Calculated properties

crystal, symmetry, functional, result
Na3AgHf2Se6, C2/m, r2SCAN+SOC, SOC-induced valence-band spin splitting 0.00 meV; valence-band spin-splitting strength αv 0.00 eV Å; conduction-band spin splitting 0.00 meV; CB spin-splitting coefficient α 0.00 eV Å
Rb₂HI, "R3̄m, No. 166", r2SCAN+SOC, SOC-induced valence-band spin splitting 0.00 meV; valence-band spin-splitting strength αv 0.00 eV Å; conduction-band spin splitting 0.00 meV; CB spin-splitting coefficient α 0.00 eV Å
VAgK₂Se₄, "Fddd, No. 70", r2SCAN+SOC, SOC-induced valence-band spin splitting 0.00 meV; valence-band spin-splitting strength αv 0.00 eV Å; conduction-band spin splitting 0.00 meV; CB spin-splitting coefficient α 0.00 eV Å
NaLiSe, Pnma, r2SCAN+SOC, SOC-induced valence-band spin splitting 0.00 meV; valence-band spin-splitting strength αv 0.00 eV Å; conduction-band spin splitting 0.00 meV; CB spin-splitting coefficient α 0.00 eV Å
AcCdSbO, P4/nmm, r2SCAN+SOC, SOC-induced valence-band spin splitting 0.00 meV; valence-band spin-splitting strength αv 0.00 eV Å; conduction-band spin splitting 0.00 meV; CB spin-splitting coefficient α 0.00 eV Å
ZnCd₃F₈, "Pm3̄m, No. 221", r2SCAN+SOC, SOC-induced valence-band spin splitting 0.00 meV; valence-band spin-splitting strength αv 0.00 eV Å; conduction-band spin splitting 0.00 meV; CB spin-splitting coefficient α 0.00 eV Å
C5H6ClCrNO3, Cc, r2SCAN+SOC, SOC-induced valence-band spin splitting 1 meV; conduction-band spin splitting 1 meV
CaAgNaBr₄, "Imma, No. 74", r2SCAN+SOC, SOC-induced valence-band spin splitting 0.00 meV; valence-band spin-splitting strength αv 0.00 eV Å; conduction-band spin splitting 0.00 meV; CB spin-splitting coefficient α 0.00 eV Å
MgPbSi₂O₆, "C2/c, No. 15", r2SCAN+SOC, SOC-induced valence-band spin splitting 0.00 meV; valence-band spin-splitting strength αv 0.00 eV Å; conduction-band spin splitting 0.00 meV; CB spin-splitting coefficient α 0.00 eV Å
CuLa₂CsSe₄, "Cmcm, No. 63", r2SCAN+SOC, SOC-induced valence-band spin splitting 0.00 meV; valence-band spin-splitting strength αv 0.00 eV Å; conduction-band spin splitting 0.00 meV; CB spin-splitting coefficient α 0.00 eV Å
Ca₅P₃F, "P6₃/mcm, No. 193", r2SCAN+SOC, SOC-induced valence-band spin splitting 0.00 meV; valence-band spin-splitting strength αv 0.00 eV Å; conduction-band spin splitting 0.00 meV; CB spin-splitting coefficient α 0.00 eV Å
SnNa₃RbO₄, "I4₁/a, No. 88", r2SCAN+SOC, SOC-induced valence-band spin splitting 0.00 meV; valence-band spin-splitting strength αv 0.00 eV Å; conduction-band spin splitting 0.00 meV; CB spin-splitting coefficient α 0.00 eV Å